* hexagonal Co (P6₃/mmc, #194), ferromagnetic: r²SCAN on rescaled RPBE geometries (remark: this functional tends to overestimate metals' moments) net magnetic moment μ 1.80 μB per atom; vs expt.: Co (fcc): saturation moment per atom 1.75 μB (extrapolated from high-temperature measurements on pure Co, magnetization)